Q: What does MS2 give for fluorite TiO$_{2}$?
A: The hole conductivity effective mass (directional harmonic mean) is 0.576 m₀.
In experiments on TiO2 (anatase, I41/amd), the hole mass is 0.8 m_e.

Q: What does PBE give for AlGa$_{2}$ScO$_{6}$ (space group R3) (remark: doubtful)?
A: The hole conductivity effective mass (directional harmonic mean) is 2.148 m₀.

Task: estimate the r²SCAN result for SiCO$_{4}$ (space group P2$_{1}$) (remark: doubtful).
Answer: hole conductivity effective mass (directional harmonic mean) 2.652 m₀

Q: What does rSCAN give for cubic BaTiO3 (space group Pm-3m)?
A: The hole conductivity effective mass (directional harmonic mean) is 1.163 m₀.

Q: What does GFN1-xTB (tight binding) give for 39R-SiC (space group R3m) ((0001) in-plane biaxial strain of +3%)?
A: The hole conductivity effective mass (directional harmonic mean) is 0.761 m₀.
In the lab, unstrained SiC (4H, P63mc) shows a hole mass of 1 m_e (density-of-states).

Q: What does rSCAN give for ordered Ba<sub>0.5</sub>Ca<sub>0.5</sub>ZrO<sub>3</sub> (space group No. 225) (remark: doubtful)?
A: The hole conductivity effective mass (directional harmonic mean) is 1.287 m₀.

Q: What does SCAN give for SnTiBa$_{2}$O$_{6}$ (space group P4/mmm)?
A: The hole conductivity effective mass (directional harmonic mean) is 1.159 m₀.

Q: What does PBEsol give for In$_{2}$Sc$_{2}$YN$_{5}$ (space group R$\bar{3}$m) ((11$\bar{2}$0) in-plane biaxial strain of -0.5%)?
A: The hole conductivity effective mass (directional harmonic mean) is 0.411 m₀, the E$_{strained}$ − E$_{unstrained}$ is 0.853 meV/atom and the ⟨σ$_{∥}$⟩ (tension positive) is -2.002 GPa.

Q: What does PBE give for Nb$_{2}$PbO$_{6}$ (space group R3)?
A: The hole conductivity effective mass (directional harmonic mean) is 1.963 m₀.

Q: What does PW91 give for CdTl$_{2}$Se$_{2}$O$_{6}$ (space group R$\bar{3}$m) (constrained to the K$_{2}$CdSe$_{2}$O$_{6}$ lattice)?
A: The hole conductivity effective mass (directional harmonic mean) is 1.488 m₀.

Task: estimate the rSCAN result for Mo$_{3}$WS$_{8}$ (space group Pmm2) ((010) in-plane biaxial strain of +3%).
Answer: hole conductivity effective mass (directional harmonic mean) 0.633 m₀

Q: What does PBE give for InGa4AlN6 (space group Cm)?
A: The hole conductivity effective mass (directional harmonic mean) is 0.449 m₀.

Task: estimate the PW91 result for Ga$_{3}$InO$_{6}$ (space group Cm) (remark: doubtful).
Answer: hole conductivity effective mass (directional harmonic mean) 3.735 m₀

Q: What does PBEsol give for Al$_{4}$GaInN$_{6}$ (space group Cm) (under biaxial strain of +1.6% in the (100) plane, other dimensions fixed) (remark: doubtful)?
A: The hole conductivity effective mass (directional harmonic mean) is 0.845 m₀.

Q: What does PBE+D3(BJ) give for a two-dimensional (2D) nanosheet of HfS$_{2}$?
A: The hole conductivity effective mass (directional harmonic mean) is 0.252 m₀.

Q: What does PBE give for GeSi$_{2}$N$_{4}$ (space group Pm)?
A: The hole conductivity effective mass (directional harmonic mean) is 1.240 m₀.